First-principles data

compound; space group; case; functional; remark; result
CdP2; Pna21; Fe substituting for Cd, 25% Fe; PBEsol; doubtful: the moment doesn't fit the electron count, so bands are partly filled on this k-mesh; "cell spin magnetic moment 3.893 μB; largest atomic spin magnetic moment 2.775 μB"
triclinic Al5In2P3As4; P1; v_In⁰ defect (next to 1 As and 3 P), 42-atom supercell; r²SCAN; -; "cell spin magnetic moment 1.013 μB; largest atomic spin magnetic moment 0.256 μB"
monoclinic ZrS3; P21/m; Ca_Zr defect, substituted fraction x = 1/8; rVV10; doubtful: the moment doesn't fit the electron count, so bands are partly filled on this k-mesh; "cell spin magnetic moment 1.848 μB; largest atomic spin magnetic moment 0.184 μB"
cubic ordered K0.25Li0.75TaO3; Im-3; Ge_Ta defect, substituted fraction x = 1/8; r²SCAN; -; "cell spin magnetic moment 1 μB; largest atomic spin magnetic moment 0.111 μB"
Th3P4-type Hf3N4; -; Er_Hf defect, substituted fraction x = 1/12; PBEsol; doubtful; "cell spin magnetic moment 3.276 μB; largest atomic spin magnetic moment 2.842 μB"
hexagonal TiBaO3; -; Ru_Ti defect (site 1 of 2), substituted fraction x = 1/6; HSE06; -; "cell spin magnetic moment 2 μB; largest atomic spin magnetic moment 1.494 μB"
tetragonal Al7P2As5; I-4m2; v_Al⁰ defect (site 1 of 4), 70-atom supercell; PBEsol; doubtful: the moment doesn't fit the electron count, so bands are partly filled on this k-mesh; "cell spin magnetic moment 2.75 μB; largest atomic spin magnetic moment 0.252 μB"
orthorhombic Al3GaIn3P7; Imm2; Hf_In defect (site 1 of 3), substituted fraction x = 1/6; r2SCAN+rVV10; doubtful; "cell spin magnetic moment 0.167 μB; largest atomic spin magnetic moment 0.063 μB"
rhombohedral IrCa4O6; R-3c; Rh_Ir defect, substituted fraction x = 1/4; r²SCAN; -; "cell spin magnetic moment 4 μB; largest atomic spin magnetic moment 0.688 μB"
Fe2Si3; P-3m1; neutral Si vacancy (6-fold site), 30-atom cell; r²SCAN; doubtful; cell spin magnetic moment 6.403 μB
monoclinic Ni2CoNaO6; C2/m; Cl_O defect (site 1 of 2), substituted fraction x = 1/30; r²SCAN; doubtful: the cell isn't fully relaxed; "cell spin magnetic moment 1 μB; largest atomic spin magnetic moment 0.807 μB"
orthorhombic SnHfO4; Pmmm; v_Hf⁰ defect (site 2 of 2), 24-atom supercell; r²SCAN; -; "cell spin magnetic moment 4 μB; largest atomic spin magnetic moment 0.733 μB"
tetragonal AlAuS2; P42/m; v_Au⁰ defect, 32-atom supercell; mTASK; -; "cell spin magnetic moment 1 μB; largest atomic spin magnetic moment 0.203 μB"
monoclinic AlB2P2As; P21; v_P⁰ defect (next to 4 B), 48-atom supercell; PBEsol; -; "cell spin magnetic moment 1 μB; largest atomic spin magnetic moment 0.262 μB"
antifluorite Na2Se; Fm-3m; P substituting for Se, 1 in 8; BLYP; -; "cell spin magnetic moment 1 μB; largest atomic spin magnetic moment 0.684 μB"
Zn2SiO4-V; -; B_Si defect, substituted fraction x = 1/4; BEEF-vdW; doubtful: the moment doesn't fit the electron count, so bands are partly filled on this k-mesh; "cell spin magnetic moment 0.533 μB; largest atomic spin magnetic moment 0.142 μB"